PBE run on AlGaInBSb4 [Cm], silicon-on-gallium substitution (Si_Ga), 1 in every 4 substituted finished: substitution energy = 1.0 eV
PET-MAD-S 1.6 (machine-learned potential) run on AlGa2BP4 [Pm] finished: energy of formation = -0.4 eV per atom